formula & system & theory & remark & result \\
\hline
HCO on Ru(0001) with 5.9 preadsorbed CO per nm² & 1.02 nm² cell & rev-vdW-DF2 & an adsorbed state may be short-lived & shortest C–Ru bond length between adsorbate and surface 2.07 angstrom; shortest O–Ru bond length between adsorbate and surface 2.07 angstrom; carbon–hydrogen bond length in the adsorbate 1.11 angstrom; carbon–oxygen bond length in the adsorbate 1.31 angstrom \\
CH$_{2}$C(N)NC/RuAl(110) with mixed Al/Ru termination & - & rev-vdW-DF2 & - & shortest C–Ru bond length between adsorbate and surface 1.86 angstrom; shortest C–Al bond length between adsorbate and surface 2.51 angstrom; shortest N–Al bond length between adsorbate and surface 1.86 angstrom; shortest N–Ru bond length between adsorbate and surface 2.06 angstrom; max. C-N bond length (adsorbate) 1.42 angstrom; intra-adsorbate C–C bond length 1.42 angstrom \\